Calculated properties

According to HSE06, with the vacuum from r²SCAN, the (0 0 1) lutetium tantalate surface in I4$_{1}$/a, #88 (against: SiC) has an ionisation energy by HSE06 of 8.74 eV and an electron affinity by HSE06 of 2.70 eV.
At the HSE06, with the vacuum from r²SCAN+rVV10 level, the (1 1 1) mercury tungstate surface in C2/c, #15 shows an ionisation energy by HSE06 of 8.21 eV and an electron affinity by HSE06 at the most stable face of 4.50 eV.